Computed values

SnPt2Co2U (Imm2), 1/1 superlattice; PET-OMat-S (machine-learned potential); E_f: -0.34 eV/atom
SnPt2SrSi (P4/nmm); PET-MAD-S 1.6 (machine-learned potential); E_f: -0.93 eV/atom